aluminum–vanadium neutral-atom pair in isolation, lowest electronic state found, spin-unrestricted
functional: scalar-relativistic r2SCAN
net number of unpaired spins (1.2 Å apart): 2
net number of unpaired spins (1.3 Å apart): 2
net number of unpaired spins (1.4 Å apart): 2
net number of unpaired spins (1.5 Å apart): 2
net number of unpaired spins (1.8 Å apart): 6
net number of unpaired spins (2 Å apart): 6

a rearranged form of fluorinated monoclinic HfO2(-111), with F, after replacing 4.6 O per nm² by 2 F each, 1.31 nm² cell
functional: r2SCAN+rVV10
remark: a rebuilt layer, which a real surface needn't reach; from a provisional projection
mean ICOHP of the intact back bonds to F before the modification (lifted surface Hf bonded to 3 F of the added atoms): -3.84 eV
mean ICOHP of the intact back bonds to F after the modification (lifted surface Hf bonded to 3 F of the added atoms): -4.18 eV

arsenic–thallium neutral-atom pair in isolation, lowest electronic state found, head-on collision, by centre-of-mass energy
functional: scalar-relativistic ωB97M-V
remark: not checked against measurements; lacks spin-orbit coupling, which matters here
distance of closest approach (at 1 eV): 2.033 Å
distance of closest approach (at 3 eV): 1.897 Å
distance of closest approach (at 10 eV): 1.675 Å
distance of closest approach (at 30 eV): 1.441 Å
distance of closest approach (at 100 eV): 1.172 Å

Ta3Br7 (Cmce)
functional: r2SCAN+rVV10//rev-vdW-DF2
remark: not checked against measurements
harmonic free energy of formation at 200 °C (from solid Ta and Br2 gas at 1 bar): -0.934 eV/atom
harmonic free energy of formation at 300 °C (from solid Ta and Br2 gas at 1 bar): -0.875 eV/atom
harmonic free energy of formation at 400 °C (from solid Ta and Br2 gas at 1 bar): -0.817 eV/atom

RhSi (Pnma), freestanding nanowire (growth direction [010], diameter 1.06 nm), 20 atoms per repeat, as Rh10Si10, 300 K, current along the wire
functional: RPBE on rescaled r2SCAN geometries
remark: not checked against measurements; partly reconstructed from the ideal cut
ballistic conductance: 4.92 G₀
ballistic conductance per cross-sectional area: 0.422 ×10¹⁵ S/m²
ratio to the bulk's ballistic conductance per area: 1.15
ratio to the bulk's conductivity (at the same constant relaxation time): 0.607

amorphous InGaZnO_x (In/Ga/Zn molar ratio 2/2/1), O atom (bonded to 2 In and 1 Ga; 2.79 Å from the defect) at interstitial H (charge -1; as H on metal; nearest metals In at 1.9 Å, In at 1.9 Å, Zn at 3.0 Å, Ga at 3.3 Å and In at 3.4 Å)
functional: HSE06 on r2SCAN geometries
remark: such values missed their lab check; a learned potential made the glass; usually not the lowest form at this charge; the sign means little, as η is near 1
quadrupole coupling C_Q of ¹⁷O: -4.09 MHz

amorphous In-Ga-Zn oxide (In:Ga:Zn = 3:2:1), H atom (of a hydroxyl; nearest O at 0.973 and 2.28 Å; its O has Ga at 2.02 Å (which has 5 O), Zn at 2.19 Å (5 O), In at 2.34 Å (4 O)) at interstitial H (charge -1; as a hydroxyl; nearest metals Zn at 2.6 Å, Ga at 2.6 Å, In at 2.8 Å, Ga at 2.9 Å and Zn at 3.3 Å)
functional: HSE06 on r2SCAN geometries
remark: such values missed their lab check, which had only other elements; a learned potential made the glass; metals trap two of the electrons, and in HSE06 such forms are almost never as stable as charge +1; includes a lasting rearrangement of the glass
quadrupole coupling C_Q of ²H: 0.279 MHz
field-gradient asymmetry η: 0.01

methyl-terminated amorphous SiO2 with residual OH (2.8 Si-CH3 and 1.4 OH per nm²), a model of SiOCH, reaction [C2H3O2]* + HfCl4 → Cl* + [C2H3O2]HfCl3 at a full inhibitor layer of acetic acid (bound by AcOH + OH* → C2H3O2* + H2O; 0.7 per nm²), 1.45 nm² cell, gas at 10 Pa
functional: transition-state theory on HSE06-D3(BJ)//r2SCAN+rVV10
remark: not checked against measurements; one patch of a glass that a learned potential made; the slab may have a lower form; with estimated vibrations
log10 of the rate constant of the reaction from the adsorbed state in s⁻¹ (250 °C): -1.8

a free-standing (001) film of 6 cation layers cut from tetragonal (P42/nmc) Hf0.5Zr0.5O2, indexed on a 3.6 × 3.6 × 5.2 Å cell, Hf and Zr in alternate planes, with 2 HCl taken up on each face per 26 Å² cell
functional: r2SCAN+rVV10
remark: not checked against measurements
mean cation Bader charge in cation layer 1 (counted from the surface, mean of both faces): 2.63 e
mean cation Bader charge in cation layer 2 (counted from the surface, mean of both faces): 2.68 e
mean cation Bader charge in cation layer 3 (counted from the surface, mean of both faces): 2.68 e

single Mo adatom on Ta(110) with Zn in a quarter of its top layer
functional: r2SCAN+rVV10
remark: the added element's arrangement is assumed
distance to the nearest Ta atom (at the easiest hop's saddle): 2.39 Å
height above the clean surface's outermost atom (at the easiest hop's saddle): 1.74 Å
Bader charge (at the easiest hop's saddle): -0.26 e
magnitude of its Hirshfeld spin moment (at the easiest hop's saddle): 1.95 μB

amorphous InGaZnO_x (In/Ga/Zn molar ratio 1/3/2), O atom (bonded to 1 In, 1 Ga and 1 Zn; to 1 In, 2 Ga and 1 Zn without the defect; 3.14 Å from the defect) at an O vacancy holding one H (charge +1; as H on metal; the missing O was bonded to 1 In, 1 Ga and 1 Zn; nearest metals Zn at 1.7 Å, Ga at 2.0 Å, In at 2.6 Å, Ga at 3.1 Å and Ga at 3.2 Å)
functional: r2SCAN
remark: not checked against measurements; a learned potential made the glass; without the cell's charged background, about 0.2 eV higher per unit of positive charge; with the core hole its sign may differ
initial-state O 1s binding-energy shift (relative to its element's mean in the defect-free film): 0.22 eV
initial-state O 1s binding-energy shift (relative to the same atom without the defect): 0.13 eV

amorphous InGaZnO_x (In/Ga/Zn molar ratio 3/1/2), O atom (neighbours Ga at 1.85 Å (which has 4 O), Zn at 2.06 Å (4 O), In at 2.08 Å (5 O)), defect-free, quenched sample 6
functional: r2SCAN
remark: not checked against measurements; a learned potential made the glass
initial-state O 1s binding-energy shift (relative to its element's mean in the defect-free film): 0.21 eV

gas-phase ion-pair formation e⁻ + AlMe2(NH2) → AlMe(NH2)⁺ + CH3⁻ + e⁻
functional: r2SCAN-D4//ωB97X-D3(BJ)
remark: not checked against measurements
thermochemical threshold energy at 0 K: 9.95 eV

amorphous Si3N4 with 4.3×10¹⁴ cm⁻² NH2 and 4.3×10¹⁴ cm⁻² NH, reaction Mo(CO)6 → MoC6O6(NH2)* (in which the surface's Si-N bond parts, with what it took from the surface in brackets) at a full inhibitor layer of pivalic acid (bound by tBuCOOH + NH2* → C5H9O2* + NH3; 3.4 per nm²), less one molecule per cell,, 1.16 nm² cell, gas at 10 Pa
functional: transition-state theory on rev-vdW-DF2//r2SCAN+rVV10
remark: not checked against measurements; its edge-sharing tetrahedra may be unusually reactive; one patch of a glass that a learned potential made; the product can fall back, so it assumes a further step that takes 1 s; the slab has a lower form; with estimated vibrations
log10 of the net rate per site in s⁻¹, ignoring competing reactions (150 °C): -24.2
log10 of the net rate per site in s⁻¹, ignoring competing reactions (250 °C): -21.3
log10 of the net rate per site in s⁻¹, ignoring competing reactions (350 °C): -20.0

clean Si(001)-2×1, band of the bend of GeH bonded to three Si (2 modes per cell) at the reacting site after the step AsH3(g) → AsH2* + H* (at neighbouring atoms of two dimers in one row (bare Ge and bare Ge)), 2.4 nm² cell
functional: rev-vdW-DF2
remark: not checked against measurements; the product may have lower forms
infrared intensity (per cell, field normal to the surface): 0.0 km/mol

AlN (P63mc), ordered alloy with Y on 1 of 4 Al sites, wurtzite structure, neutral Al3YN4 cell of symmetry P3m1, Y fills whole (0001) planes, in tension along [0001], other stresses relaxed
functional: r2SCAN
true tensile stress (at 1% tensile strain): 2.75 GPa
true tensile stress (at 2.5% tensile strain): 7.06 GPa
true tensile stress (at 5% tensile strain): 14.3 GPa
true tensile stress (at 7.5% tensile strain): 21.2 GPa
true tensile stress (at 10% tensile strain): 26.8 GPa
true tensile stress (at 12.5% tensile strain): 30.7 GPa

Ge–N bond breaking by OH⁻(aq) in the Ge(OH)3-NH2 cluster model of an oxidized Ge nitride surface, 3 further explicit waters, etchant at 1 mol/L, associative path
functional: ωB97M-V/SMD//B3LYP-D4
remark: this method missed its lab check
gas-phase electronic part of the Gibbs energy barrier at 25 °C: 58.6 kJ/mol
continuum solvation part of the Gibbs energy barrier at 25 °C: -21.9 kJ/mol
zero-point part of the Gibbs energy barrier at 25 °C: -9.4 kJ/mol
thermal enthalpy part of the Gibbs energy barrier at 25 °C: -1.9 kJ/mol
entropic (-TΔS) part of the Gibbs energy barrier at 25 °C: 3.1 kJ/mol

Ru2Si (Pnma), freestanding nanowire (growth direction [001], diameter 0.45 nm), 9 atoms per repeat, as Ru6Si3
functional: r2SCAN
remark: this method missed its lab check on elements' work functions; partly reconstructed from the ideal cut; magnetic here, unlike the bulk, perhaps spuriously; counted from a Fermi level inside its gap
work function: 4.28 eV

amorphous ternary oxide containing indium and gallium in a mole ratio of 1 to 5, Ga atom (bonded to 4 O; 2.52 Å from the defect) at interstitial H (charge -1; as a hydroxyl; nearest metals Ga at 2.5 Å, In at 2.6 Å, Ga at 2.7 Å, Ga at 3.0 Å and Ga at 3.1 Å)
functional: HSE06 on r2SCAN geometries
remark: such values missed their lab check; a learned potential made the glass; metals trap two of the electrons, and in HSE06 such forms are almost never as stable as charge +1
quadrupole coupling C_Q of ⁷¹Ga: -23.0 MHz

aqueous-phase Al–O bond scission in the Al2O3 cluster model Al(OH)2(H2O)-OAl(OH)2(H2O) by CH3COOH, 3 further explicit waters, etchant at 1 mol/L, a path on which the metal first binds the new group
functional: PBE0-D3(BJ)/SMD//B3LYP-D4
remark: this method missed its lab check; the metal has fewer neighbors than in many solids, so may react far more easily than its film; the metal may hold too few waters; ωB97M-V's barriers on metals are below measured ones; forms with a further bridge, which can be much lower, were left out
Gibbs energy barrier at 25 °C (largest rise from the reactants or any minimum reached first): 49.4 kJ/mol
log10 of the Eyring rate per bond in s⁻¹ (25 °C, 1 mol/L of etchant): 4.1

MoS2, recoiling S atom, 2H polytype, bonded to 3 Mo, 150-atom cell at 0 K, at r2SCAN+rVV10's lattice, kicked about 3° off [000-1], 128° from pointing at a bonded neighbour, on a line that passes 0.2 Å from the Mo atom 4.7 Å ahead, one trajectory after a recoil of 8.29 eV
functional: HSE06 on r2SCAN geometries
remark: not checked against measurements
energy stored in the relaxed damage: 6.07 eV

gaseous Fe(dmbd)(CO)2, name: dicarbonyl(2,3-dimethylbutadiene)iron
functional: ωB97M-V//ωB97X-D3(BJ)
remark: not checked against measurements
anion vertical detachment energy: 1.87 eV

reactant complex of the gas-phase oxidative addition MoCp(CO)(NO) + HCl → MoHCpCl(CO)(NO), singlet
functional: PBE0-D3(BJ)//ωB97X-D3(BJ) (ωB97X-V for some structures)
remark: not checked against measurements
enthalpy at 298 K relative to the separated reactants: -73.2 kJ/mol

titanium–tin neutral-atom pair in isolation, lowest electronic state found, spin-unrestricted
functional: scalar-relativistic r2SCAN
expectation value of S² (2 Å apart): 6.08
expectation value of S² (2.2 Å apart): 6.15
expectation value of S² (2.4 Å apart): 6.03

W(110) (clean surface), reaction Hf(NMe2)4 → C8H23HfN4* + H* (by C-H scission; Hf(NMe2)4 = tetrakis(dimethylamido)hafnium) at a full inhibitor layer of (diethylamino)trimethylsilane (bound by SiMe3(NEt2) → SiC7H18N* + ½ H2; 2.0 per nm²), less one molecule per cell,, 1.48 nm² cell
functional: optB88-vdW//r2SCAN+rVV10
remark: not checked against measurements; an unconfirmed saddle
transition-state energy (relative to the separated reactants): -1.30 eV
activation barrier (from the adsorbed state): 0.27 eV
shift of the transition-state energy by the inhibitor (inhibited less uninhibited surface, each at its best site): 1.62 eV

gaseous AlMe2(NCO), name: (isocyanato)dimethylaluminium
functional: binary-encounter-Bethe (BEB) theory on Hartree-Fock orbitals with an ωB97M-V threshold
remark: not checked against measurements
peak total electron-impact ionization cross section: 12.5 Å²
electron energy at the peak of the ionization cross section: 78 eV

interstitially incorporated O2 molecule in amorphous gallium-zinc oxide (Ga:Zn molar ratio of 5:1), charge -2, as a peroxide ion, with O bonded to Ga at 1.93 Å, Ga at 2.02 Å, and O bonded to Ga at 1.97 Å, Ga at 2.09 Å
functional: r2SCAN
remark: a learned potential made the glass
O-O bond length: 1.437 Å
highest harmonic wavenumber of the defect's atoms, with the host held: 984 cm-1
mean Bader charge of that O: -0.71 e

dissociation of adsorbed Ta(CH3OH)(CH3O)N to adsorbed Ta(CH3O)N and CH3OH on N-terminated ε-TaN(10-11)
functional: r2SCAN+rVV10//rev-vdW-DF2
remark: this method puts whole depositions too far uphill
reaction energy (each species adsorbed separately): -0.04 eV

Si32C16O48H32 model of organosilicate glass (SiCOH) in which one bridge in four is CH2, one CH4 molecule, at one cell's bottleneck, in a ring of 10 Si, 3 C and 7 O atoms, centred 1.65 Å from the nearest atom of the undisturbed glass, closest contact H to H 1.86 Å
functional: r2SCAN on r2SCAN+rVV10 geometries
remark: not checked against measurements; the glass is a bond-switching model
barrier to permeation (highest point of the easiest path through the glass, relative to the free gas): 1.57 eV
barrier to diffusion (highest point of the easiest path through the glass, relative to the lowest site): 1.68 eV

H-elimination step BHOCH(CH2N(CH3)2)(CH3)(ad) → BOCH(CH2N(CH3)2)(CH3)(ad) + H(ad) on Ni(111)
functional: harmonic transition-state theory on optB88-vdW//rev-vdW-DF2
remark: the same calculation in rev-vdW-DF2 missed its lab check on barriers
log10 of the forward rate constant in s⁻¹ (200 °C): 12.6
log10 of the forward rate constant in s⁻¹ (300 °C): 12.8
log10 of the forward rate constant in s⁻¹ (400 °C): 13.0
log10 of the backward rate constant in s⁻¹ (300 °C, per site at unit coverages): 9.3

aqueous cleavage of the Si-H bond of Si(OSiH3)3-H (a cluster model of silicon's native oxide) by water (helped by H3PO4), 3 further explicit waters, etchant at 1 mol/L, an alternative to the lowest path found, associative path
functional: ωB97M-V/C-PCM//B3LYP-D4
remark: this method missed its lab check
Gibbs energy barrier at 25 °C (largest rise from the reactants or any minimum reached first): 126.1 kJ/mol

adlayer of CHC on the Si termination of Mo3Si(110), 1.35 nm² cell
functional: optB88-vdW//rev-vdW-DF2
remark: not checked against measurements; the surface itself rearranges
mean formation energy per adsorbate (7.4 per nm², against CH4(g) and H2(g)): 2.95 eV
mean formation energy per adsorbate (8.1 per nm², against CH4(g) and H2(g)): 3.06 eV
mean formation energy per adsorbate (8.9 per nm², against CH4(g) and H2(g)): 3.18 eV
mean formation energy per adsorbate (11.8 per nm², against CH4(g) and H2(g)): 3.41 eV